First-principles data

1. half-Heusler CoTiAs, pressure: 16 GPa: r²SCAN lowest ω_opt(Γ) (< 0 if imaginary) 290.8 cm^-1, κl,avg (300 K) 48.69 W/m-K, directionally averaged lattice thermal conductivity at 300 K without isotope scattering 50.02 W/m-K
2. GaBNAs [P-6m2]: HSE06+D3 calculated minimum direct band gap 0.696 eV